Simulation summary

Compound, Space group, System, Theory, Remark, Result
the reaction Al(C2H5)Cl2* → AlCl2* + C2H5* on Al/Cu-terminated η2-CuAl(001) (axes b < c < a), -, -, optB88-vdW//rev-vdW-DF2, the same calculation in rev-vdW-DF2 missed its lab check, transition-state energy relative to the adsorbed reactant 0.62 eV; saddle-point energy with respect to the gaseous reactant -1.60 eV
clean Ta(110), -, "C atom (in C8H10O2Ru; bonded to 3 H and C; one of 2 alike) of the adsorbed product of the step Ru(dmbd)(CO)3 → Ru(dmbd)(CO)2* + CO* (dmbd = 2,3-dimethylbutadiene), adsorption density 0.81 nm⁻²", r²SCAN on r²SCAN+rVV10 geometries, the product may have lower forms, ground-state QTAIM charge of C 0.02 e; range of initial-state C 1s core-level shifts among like atoms (max − min) 0.15 eV
monoclinic ZrO2, P21/c, "C on O's site next to Ti on Zr's site, charge +1, spin 1/2, on the O site with 3 Zr at a mean 2.09 Å, about C1 symmetry, nucleus: Ti with 1 C at 1.97 Å and 6 O at 1.98 to 2.28 Å, part of the defect, 1.97 Å from the atom with the most spin", PBEsol on HSE06 geometries, "transition-metal guests' couplings missed their lab check; this charge is never the stable one; the orbital term is left out, and may be large", A_dip(⁴⁷Ti) (A∥ = A_iso + 2A_dip) 2.92 MHz
hafnium zirconate, Pc, "Y(Zr) defect, total magnetic moment 1 μB for q = 0 and 0 μB for q = -1", DFT (r2SCAN), "the same atoms are lower as another defect; the host also self-traps holes; from an extrapolated curve; such barriers missed their lab check, and real ones can be far lower", "classical hole-capture energy barrier from the crossing of the configuration-coordinate curves, initial charge -1 0.17 eV; E_b (Marcus), hole capture, q = -1 0.18 eV"
gas-phase reaction of (acac)Ir(cod) with SiHCl3 to form Ir(SiCl3)(cod) and enolic acetylacetone, -, "Hacac: acetylacetone (enol), acac: acetylacetonate, cod: 1,5-cyclooctadiene", PW6B95-D3(BJ)//ωB97X-D3(BJ), not checked against measurements; an atom bridges the metal and another atom in the product, enthalpy of reaction at 298 K 83.0 kJ mol⁻¹
SiCl2N(CH3)2 adsorbed on the (110) facet of Mo5Si3 with Si as the terminating layer, -, -, optB88-vdW//rev-vdW-DF2, the same calculation in rev-vdW-DF2 missed its lab check, "formation energy, gas references CH4, NH3, SiH4, HCl and H2 -1.83 eV"
the gas-phase ion-pair formation e⁻ + TiCp(NH2)2 → TiCp(NH2)⁺ + NH2⁻ + e⁻, -, -, CCSD(T)//ωB97X-D3(BJ), not checked against measurements, 0 K thermochemical limit for the reaction 9.34 eV
amorphous phase of In-Ga-Zn-O with 1:3:2 cation stoichiometry, -, "O atom (bonded to 1 In, 1 Ga and 2 Zn; 3.69 Å from the defect) at an O vacancy (charge +2; the missing O was bonded to 2 In, 1 Ga and 1 Zn; nearest metals Zn at 2.2 Å, In at 2.3 Å, In at 2.3 Å, Ga at 2.9 Å and Ga at 3.2 Å)", DFT (r2SCAN), "not checked against measurements; a learned potential made the glass; without the cell's charged background, about 0.2 eV higher per unit of positive charge; with the core hole its sign may differ", initial-state chemical shift of the O 1s binding energy from its mean in the defect-free film 0.39 eV; initial-state chemical shift of the O 1s XPS binding energy from the same atom's defect-free value 0.07 eV
•As≡Ga3 center near the interface of HfO2 on GaAs(110), -, "1.2 Å into the GaAs from interface 2, the lower (110) face of GaAs against HfO2, total charge 0, reaction: As• + H2O → As-OH + H", DFT (r2SCAN), "one path at one site in one model; the released atom ends up bonded, not free; an end point may not be fully relaxed; the end is hardly a minimum; the path dips below its start; not checked against measurements", reaction energy 2.02 eV
hydroxylated (110) face of rutile SnO2 with 4.7 terminal OH and 4.7 bridging OH per nm², -, "reaction O-H* + O-ZnEt* → (O)2Zn* + C2H6 (later ligand exchange; following O-H* + ZnEt2 → O-ZnEt* + C2H6; the grafted Zn is bonded to one O and one OH of the surface), periodic surface cell, 1.29 nm²", r²SCAN+rVV10, sensitive to the slab's thickness, net Bader charge of the reacting O atom at the saddle point -1.27 e; net Bader charge of the reacting H atom at the saddle point 0.46 e; net Bader charge of the reacting Zn atom at the saddle point 1.26 e; net Bader charge of the reacting C atom at the saddle point -0.37 e
a single Ti adatom on monolayer WS2 under 3% of biaxial tension, -, -, r²SCAN+rVV10, -, "nearest-neighbour distance to S at the preferred adsorption site 2.37 Å; vertical distance above the outermost atom of the clean surface, at the minimum-energy site 1.43 Å; Bader partial charge at the energetically preferred site 1.15 e; adatom local spin magnetic moment, magnitude, by Hirshfeld analysis at the energetically most favorable site 2.19 μB"
gas-phase oxidative addition of HI to IrH(PF3)3 to form IrH2I(PF3)3, -, -, PBE0-D3(BJ)//ωB97X-D3(BJ), the same calculation in ωB97M-V missed its lab check on transition metals' reaction enthalpies, enthalpy of reaction at 298 K -167.8 kJ mol⁻¹